| Compound | Symmetry | Case | Functional | Result |
|---|---|---|---|---|
| Rb2Sn2O3 | I213 | gap: G0W0, wavelength: 450, thickness: 500 | r2SCAN+rVV10 with independent particles and G0W0's gap | spread of the onset of absorption between polarisations 0.00 eV; absorption coefficient at 450 nm 0.00 per μm; limiting solar efficiency of a film 500 nm thick 6.0 %; electronic permittivity by independent particles 3.97; Abbe number 10.6 |
| MgIn2Se4 | Fd-3m | gap: G0W0, wavelength: 589, thickness: 500 | r2SCAN+rVV10 with independent particles and G0W0's gap | spread of the onset of absorption between polarisations 0.00 eV; absorption coefficient at 589 nm 0.01 per μm; limiting solar efficiency of a film 500 nm thick 11.8 %; electronic permittivity by independent particles 6.66 |
| LiB3O5 (lithium triborate) | Pna21 | gap: HSE06, wavelength: 589, thickness: 500 | r2SCAN with independent particles and HSE06's gap | spread of the onset of absorption between polarisations 0.23 eV; absorption coefficient at 589 nm 0.00 per μm; limiting solar efficiency of a film 500 nm thick 0.0 %; electronic permittivity by independent particles 2.73; Abbe number 114.4 |
| SrCu2O3 | Cmmm | gap: own, wavelength: 589, thickness: 500 | r2SCAN with independent particles and r2SCAN's gap | spread of the onset of absorption between polarisations 1.19 eV; absorption coefficient at 589 nm 27.52 per μm; limiting solar efficiency of a film 500 nm thick 23.3 %; electronic permittivity by independent particles 8.83 |
| CsTlCl3 (cesium thallium trichloride) | Fm-3m | gap: HSE06, wavelength: 1064, thickness: 500 | r2SCAN+rVV10 with independent particles and HSE06's gap | spread of the onset of absorption between polarisations 0.00 eV; absorption coefficient at 1064 nm 0.00 per μm; limiting solar efficiency of a film 500 nm thick 12.2 %; electronic permittivity by independent particles 4.31 |
| LaScSe3 | Pnma | gap: HSE06, wavelength: 589, thickness: 500 | r2SCAN with independent particles and HSE06's gap | spread of the onset of absorption between polarisations 0.14 eV; absorption coefficient at 589 nm 0.00 per μm; limiting solar efficiency of a film 500 nm thick 13.6 %; electronic permittivity by independent particles 7.63 |
| GeP2 (germanium diphosphide) | Pbam | gap: G0W0, wavelength: 589, thickness: 500 | r2SCAN with independent particles and G0W0's gap | spread of the onset of absorption between polarisations 0.35 eV; absorption coefficient at 589 nm 0.30 per μm; limiting solar efficiency of a film 500 nm thick 15.3 %; electronic permittivity by independent particles 8.76 |
| K4SeS2 | R-3m | gap: G0W0, wavelength: 589, thickness: 500 | r2SCAN+rVV10 with independent particles and G0W0's gap | spread of the onset of absorption between polarisations 0.18 eV; absorption coefficient at 589 nm 0.00 per μm; electronic permittivity by independent particles 3.71; Abbe number 14.4 |
| BaS2O7 (barium pyrosulfate) | P-1 | gap: HSE06, wavelength: 589, thickness: 500 | r2SCAN with independent particles and HSE06's gap | spread of the onset of absorption between polarisations 0.21 eV; absorption coefficient at 589 nm 0.00 per μm; electronic permittivity by independent particles 2.29; Abbe number 72.8 |
| Si5As3H | C2/m | gap: G0W0, wavelength: 589, thickness: 500 | r2SCAN+rVV10 with independent particles and G0W0's gap | spread of the onset of absorption between polarisations 0.65 eV; absorption coefficient at 589 nm 0.48 per μm; limiting solar efficiency of a film 500 nm thick 14.5 %; electronic permittivity by independent particles 8.84 |
| spinel Y2CdSe4 | - | gap: G0W0, wavelength: 589, thickness: 500 | r2SCAN+rVV10 with independent particles and G0W0's gap | spread of the onset of absorption between polarisations 0.00 eV; absorption coefficient at 589 nm 1.06 per μm; limiting solar efficiency of a film 500 nm thick 16.2 %; electronic permittivity by independent particles 5.79 |